First-principles data

C12H12BIN8Pb [P-1, No. 2], (010)-oriented surface, I termination above N / r²SCAN+rVV10 / surface energy γ: 0.20 J m-2
Al2AsP [P-4m2, No. 115], point defect C_P, in the growth that favours it most / r²SCAN with HSE06 band edges / defect formation energy E^f for a mid-gap Fermi level: 1.33 eV
Cd3Zn2TeSe4 [Imm2], (152) surface, ending in Cd2Se over CdZn2TeSe3, from the bulk band edges / r²SCAN+rVV10 / EA: 4.53 eV
Ca(OH)Cl [P63mc, No. 186], point defect N_O / DD-RSH-CAM (remark: further charges may be stable) / acceptor ionization energy (0/-1): 5.28 eV / (0/-1) CTL below the CBM: 3.66 eV
Y5ScN6 [C2/m, No. 12], point defect V_N, site 8j at 0.24 0.34 0.75, in the growth that favours it most / r²SCAN with HSE06 band edges (remark: further charges may be stable; Its formation energy is below zero at every Fermi level, so either the crystal takes up this defect in bulk, or a competing phase that would limit it isn't listed) / formation energy at the VBM for charge state +3: -3.53 eV / formation energy at the VBM for charge state +2: -3.14 eV
wurtzite AlN [P63mc], Ge on Al's site next to interstitial N / HSE06 (remark: the host may rearrange around Ge_Al–N_i(-4); Ge_Al–N_i(-4) may not be converged) / E_bind for E_F at the CBM (positive = bound): 0.54 eV
YCo3P2 [Pmmn], (011) surface, ending in CoP over Co / r²SCAN / outward relaxation of surface P atoms relative to the slab center: -0.19 Å / outward relaxation of surface Co atoms relative to the slab center: -0.04 Å
Mg2In3Sn3 [Pmmm, No. 47], (001)-oriented surface, MgIn termination above 2 Sn / r²SCAN / electron work function: 3.91 eV
BaHf(PO4)2 [P-3m1], F on O's site, site 2d at 1/3 2/3 0.06 / HSE06 (remark: The perfect crystal gains by a distortion that a defect or a carrier set off in another calculation, so it is probably unstable at 0 K, and these numbers are for the undistorted form) / (+1/-1) CTL above the VBM: 4.59 eV / (+1/-1) CTL below the CBM: 1.67 eV
gamma-InSe [R3m, No. 160], point defect V_Se, site 3a at 0 0 0.49, in the growth that favours it most / r²SCAN+rVV10 with HSE06 band edges / formation energy at the VBM for charge state 0: 1.26 eV / formation energy at the VBM for charge state -1: 2.38 eV / formation energy at the VBM for charge state -2: 3.83 eV
Hg2Ge2As3P [C2, No. 5], (110)-oriented surface, Hg termination above As / r²SCAN+rVV10 / electron work function: 3.49 eV
Ti2VC2 [C2/m, No. 12], (001)-oriented surface, V termination above TiC / r²SCAN / outward relaxation of surface V atoms relative to the slab center: -0.09 Å
KNa2P3O9 [P-1], K vacancy / r²SCAN with HSE06 band edges (remark: further charges may be stable) / ZPL (e⁻ capture at q = 0): 5.23 eV / E_rel (e⁻ capture at q = 0): 1.61 eV / average phonon energy for electron capture in charge state 0: 77 meV / lower limit on the Huang–Rhys factor for electron capture by a center of charge 0: 20.9 / classical ΔE_b for nonradiative electron capture at charge 0: 2.04 eV / PL peak position for radiative electron capture by the 0 charge state: 3.62 eV
LuCuO2 [R-3m, No. 166], (01-15)-oriented surface, half a layer of LuO2 termination above Cu, from the bulk band edges / r²SCAN / ionization potential (IP): 5.33 eV
rutile GeO2, vacancy-mediated La diffusion on the Ge sublattice, q = -5 / HSE06 / migration barrier E_m in the [0 0 1] direction: 2.70 eV / highest transition-state energy among solute hops: 1.24 eV
Lu3SnC [Pm-3m, No. 221], (100)-oriented surface, Lu2C termination above LuSn / r²SCAN / electron work function: 3.49 eV